r²SCAN predicts that Ta$_3$Pt$_4$C (space group R$\bar{3}$m) has a formation enthalpy of -0.5 eV/atom.

r²SCAN+rVV10 predicts that TiCu3P2 (space group C2/m) has a formation enthalpy of -0.5 eV/atom.